Calculated properties

We ran rev-vdW-DF2 on enol-form Hacac on the clean Co(0001) surface (adsorbed as the whole molecule, 1.19 per square nanometre) and found that its length of the shortest adsorbate-to-surface C-Co bond is 1.99 Å.